First-principles data

compound	symmetry	theory	result	observed
Sr2GaRu2VO10	P1	r2SCAN	ρ 5.25 g cm⁻³; E_coh 5.45 eV atom⁻¹	-
Sr2Zn4Mn2As2Te5	I-4m2	HSE06	calculated minimum direct energy gap 1.70 eV; calculated Eg (with SOC) 1.58 eV	-
tetragonal cupric chromite	I41/amd	r²SCAN+U	ρ 5.39 g cm⁻³; E_hull (compound itself excluded from the hull) 5 meV/atom	density = 5.4 g/cm³ (tetragonal spinel)
Co2B6O9ClF2(NO3)	R3	r²SCAN+U+rVV10	ρ 3.10 g cm⁻³; E_hull (compound itself excluded from the hull) 47 meV/atom	-